Calculated properties

When Cd3Hg3S2Te4 in P3m1 is calculated with r²SCAN, the Hill-averaged shear modulus GH is 13.26 GPa, the isotropic Young's modulus in the Voigt–Reuss–Hill (VRH) scheme is 36.14 GPa, the elastic constant C11 is 61.68 GPa, the elastic constant C12 is 37.39 GPa, the elastic constant C13 is 30.64 GPa and the elastic constant C33 is 76.12 GPa.
When monoclinic GeSi13 in Cm (at 1.5 GPa) is calculated with GGA-PBEsol, the directionally averaged hole effective mass (harmonic mean) is 0.213 m_0.
When orthorhombic PtSeO4 in Cmcm (at 2.5 GPa) is calculated with LDA, the average volume per atom is 11 Å³/atom.
We ran GGA-PBEsol on trigonal BeCdHgS3 in P3m1 (remark: doubtful) and found that its mean high-frequency relative permittivity is 7.401 and its orientationally averaged refractive index in the long-wavelength limit is 2.720.
When monoclinic Sn4Ga2S in C2/m is calculated with PET-OMat-S (machine-learned potential), the compression modulus is 39 GPa.
When tetragonal Li2PbCrO4 in I-42m is calculated with PBEsol+DMFT, the max. long-lived d moment (PM state) is 1.861 Bohr magnetons and the maximum instantaneous local moment of a d shell is 2.226 Bohr magnetons.
When rhombohedral CsHgAs3O6 in R3 is calculated with GGA-PBEsol (remark: doubtful: two programs disagree under PBEsol), the average electron effective mass is 1.00 m_0.
We ran PET-OMat-S (machine-learned potential) on Ni2AuSn4 in R-3m (at 4 GPa) and found that its average volume per atom is 20 Å³/atom.
When rhombohedral FeCl2F6 in R-3 (at 6 GPa) is calculated with PBEsol+SOC, the magnetic moment is 0.2 μB per atom.
When Pb2SeTe in Fd-3m is calculated with r²SCAN, the formation energy per atom is -0.6 eV per atom.
We ran r²SCAN on PtCu in C2 (-1.2% biaxial strain in the (100) plane) and found that its unit cell dimension a is 9.410 Å, its lattice constant b is 5.320 Å, its cell length c is 4.546 Å, its mass density is 15.97 g/cm^3, its average nearest-neighbour interatomic distance is 2.602 Å and its shortest bond length from Cu to its first coordination sphere is 2.590 Å. In the lab, unstrained PtCu (rhombohedral mineral, R-3m) shows a density of 15.63 g/cm³ (calculated from X-ray cell).
We ran PET-OMat-S (machine-learned potential) on hexagonal FeCo4Ni in P6/mmm and found that its lowest optical phonon frequency at Γ (imaginary shown as negative) is -47.50 cm⁻¹.
We ran r²SCAN on YCu2Sn2 in P4/nmm (+2% biaxial strain in the (001) plane, other dimensions held) and found that its average nearest-neighbour interatomic distance is 2.722 Å, its shortest bond length from Sn to its first coordination sphere is 2.509 Å and its longest Sn–neighbour distance in the first coordination sphere is 2.664 Å.
We ran HSE06 on orthorhombic V4CoNi3Si4 in Pmm2 (at 8 GPa) and found that its electronic DOS in a window of about ±0.4 eV centered on the Fermi energy is 0.295 states/eV per atom.
We ran LDA on Fe4CoRh in F-43m (remark: doubtful: it includes the strain energy of another functional's geometry) and found that its formation energy per atom is 0.2 eV per atom.
We ran BEEF-vdW on tetragonal FePd2Au in P4/mmm (uud state) and found that its electronic DOS in a window of about ±0.4 eV centered on the Fermi energy is 0.860 states/eV per atom, its degree of spin polarisation around EF is -16.06 %, its highest spin moment of any atom is 3.155 Bohr magnetons and its energy relative to the FM-initialized state is 90.59 meV per Fe atom.
We ran MACE-MPA-0 (machine-learned potential) on tetragonal CrCu5P in P4/mmm (remark: not the ground state) and found that its elastic constant C44 is 51.57 GPa, its Poisson's ratio from the Hill-averaged bulk and shear moduli is 0.356, its polycrystalline P-wave velocity is 4.909 km s⁻¹, its polycrystalline transverse sound velocity is 2.319 km s⁻¹ and its Debye characteristic temperature from elastic data is 327.4 K.
When orthorhombic Au2GaBSe4 in Ama2 is calculated with HSE06 (remark: doubtful: it includes the strain energy of another functional's geometry), the formation energy per atom is -0.1 eV per atom.
When Nb3Ru3Ge2Si in P31m is calculated with PET-OMat-S (machine-learned potential), the elastic constant C44 is 90.39 GPa, the Poisson's ratio from the Hill-averaged bulk and shear moduli is 0.313, the polycrystalline P-wave velocity is 5.810 km s⁻¹, the polycrystalline transverse sound velocity is 3.030 km s⁻¹ and the Debye characteristic temperature from elastic data is 405.4 K.
When rhombohedral In2PbZrO6 in R3 is calculated with mBJ, the average electron effective mass is 1.25 m_0.
When rhombohedral CaReF6 in R-3 (-2.4% strain applied along the [0001] axis) is calculated with GGA-PBEsol, the 589 nm extinction coefficient is 0.000.
When rhombohedral ordered Mg0.6Zn0.4S0.2Te0.8 in R3m is calculated with PET-OMAD-S (machine-learned potential), the Hill-averaged shear modulus GH is 13.95 GPa, the isotropic Young's modulus in the Voigt–Reuss–Hill (VRH) scheme is 37.61 GPa, the elastic constant C11 is 60.10 GPa, the elastic constant C12 is 30.90 GPa, the elastic constant C13 is 28.16 GPa and the elastic constant C33 is 77.63 GPa.
When tetragonal YTaO4 in P-4m2 (at 7.5 GPa) is calculated with GGA-PBEsol (remark: doubtful), the average electron effective mass is 0.63 m_0.
When Nb3ZnIn2 in P4/mmm (on the lattice of Zr3ZnIn2) is calculated with SG4 (remark: doubtful), the electronic DOS in a window of about ±0.2 eV centered on the Fermi energy is 0.485 states/eV per atom.
When tetragonal In5Sn3 in P4/mmm is calculated with PET-OMAD-S (machine-learned potential) (remark: doubtful: it relaxed to a cell whose proportions differ from the given one's by over 8%), the lowest optical phonon frequency at Γ (imaginary shown as negative) is 25.57 cm⁻¹.
We ran rSCAN on orthorhombic LaCu2BiO2Se2 in Cmm2 (remark: doubtful: it includes the strain energy of another functional's geometry) and found that its formation energy per atom is -1.5 eV per atom.
We ran optB86b-vdW on rhombohedral Rh3Ni2 in R-3m and found that its electronic DOS in a window of about ±0.2 eV centered on the Fermi energy is 1.715 states/eV per atom, its degree of spin polarisation around EF is -22.04 % and its highest spin moment of any atom is 0.503 Bohr magnetons.
When SiGe3 in P3m1 (+3% biaxial strain in the (0001) plane) is calculated with r²SCAN, the unit cell dimension a is 4.076 Å, the cell length c is 12.89 Å, the mass density is 4.405 g/cm^3, the average nearest-neighbour interatomic distance is 2.443 Å, the shortest bond length from Si to its first coordination sphere is 2.406 Å and the longest Si–neighbour distance in the first coordination sphere is 2.457 Å.
We ran GGA-PBEsol on monoclinic SrNiP6 in C2/m and found that its electronic DOS in a window of about ±0.2 eV centered on the Fermi energy is 0.090 states/eV per atom.
We ran r2SCAN+SOC on trigonal CoBi2O6 in P-31m and found that its magnetic moment is 0.3 μB per atom.
We ran r²SCAN on VMoO5 in P4/n and found that its unit cell dimension a is 6.589 Å, its cell length c is 4.243 Å, its mass density is 4.091 g/cm^3 and its average nearest-neighbour interatomic distance is 1.724 Å. Experimentally, VMoO5 (P4/n) has a = 6.608, c = 4.265 Å.
When tetragonal Na3TaSe4 in I-42m is calculated with GAM, the average volume per atom is 34 Å³/atom.